Computed values

| crystal | space group | method | result |
|---|---|---|---|
| hexagonal CsMgCl3 (cesium magnesium chloride) | P6_3/mmc, No. 194 | r²SCAN+rVV10 | me* in the ab plane 0.39 m₀; effective mass of electrons along the crystallographic c axis 0.35 m₀ |
| orthorhombic FrAgPaS3 (francium silver protactinium sulfide) | Cmcm, No. 63 | r²SCAN+rVV10 | electron effective mass along a 4.1 m₀; effective mass of electrons along the crystallographic c axis 11 m₀; conduction-band effective mass along b 29 m₀ |
| tetragonal Mg30AlSnO32 (magnesium aluminum tin oxide) | P4/mmm, No. 123 | DFT (r2SCAN) | me* in the ab plane 1.2 m₀; effective mass of electrons along the crystallographic c axis 1.1 m₀ |
| monoclinic C5H4Br2CuN | P2_1/c, No. 14 | r²SCAN+rVV10 | conduction-band effective mass along b 4.3 m₀ |
| monoclinic SrBeUN3 (strontium beryllium uranium nitride) | P2_1/m, No. 11 | DFT (r2SCAN) | electron effective mass at 4° from [101] 3.3 m₀; conduction-band effective mass along b 5.4 m₀; electron effective mass at 6° from [10−1] 11 m₀ |
| trigonal PdO2 (palladium oxide) | P-3m1, No. 164 | r²SCAN+rVV10 | me* in the ab plane 0.75 m₀; effective mass of electrons along the crystallographic c axis 0.95 m₀ |
| trigonal Rb2Bi2Ga2O7 (rubidium bismuth gallium oxide) | P-3m1, No. 164 | DFT (r2SCAN) | me* in the ab plane 0.68 m₀; effective mass of electrons along the crystallographic c axis 1.4 m₀ |
| trigonal In2WO4 (indium tungsten oxide) | P-3m1, No. 164 | r²SCAN+U | me* in the ab plane 1.8 m₀; effective mass of electrons along the crystallographic c axis 1.6 m₀ |